Calculated properties

compound & system & theory & remark & ¹⁷O quadrupole coupling constant (C_Q) [MHz] \\
\hline
amorphous form of InGaZnO4 & O atom (bonded to 1 In, 1 Ga and 2 Zn; 3.32 Å from the defect) at an O vacancy holding one H (charge -1; as H on metal; the missing O was bonded to 3 In and 1 Zn; nearest metals Zn at 1.6 Å, In at 1.9 Å, In at 2.4 Å, In at 2.4 Å and Ga at 3.5 Å) & HSE06 on r²SCAN geometries & such values missed their lab check; a learned potential made the glass; metals trap two of the electrons, and in HSE06 such forms are almost never as stable as charge +1 & 2.11 \\